Calculated properties

DD-r2SCAN predicts that the N-Sc pair ($\mathrm{N_{i}}$–$\mathrm{Sc_{Ga}}$) in hexagonal GaN (total magnetic moment 1 μB for q = +2 and 2 μB for q = +1) (remark: such values missed their lab check) has an effective vibrational energy ħΩ of the charge +2 state along the +2/+1 configuration coordinate of 42 meV, a Franck–Condon relaxation energy in charge state +1 after a vertical transition from charge state +2 of 1.64 eV, a Huang–Rhys S of the final charge state +1 after a vertical transition at the geometry of charge state +2 of 26 and an effective vibrational energy ħΩ of the charge +1 state along the +2/+1 configuration coordinate of 61 meV.

r²SCAN gives the vacancy-Ca pair ($\mathrm{V_{O}}$–$\mathrm{Ca_{Ga}}$) in monoclinic Ga$_2$O$_3$ (O site: 3-fold Ga coordination, mean distance 1.91 Å, Ga site: 6-fold O coordination, mean distance 2.00 Å, net moment 1 μB (q = +2) and 0 μB (q = +1), metastable geometry for q = +2) (remark: one charge would lose its carrier to a band; such values missed their lab check) an effective vibrational energy ħΩ of the charge +2 state along the +2/+1 configuration coordinate of 25 meV, a Franck–Condon relaxation energy in charge state +1 after a vertical transition from charge state +2 of 0.41 eV, a Huang–Rhys S of the final charge state +1 after a vertical transition at the geometry of charge state +2 of 6.7, an effective vibrational energy ħΩ of the charge +1 state along the +2/+1 configuration coordinate of 37 meV and a PL band width W(0 K) for electron capture by the +2 state of 0.41 eV.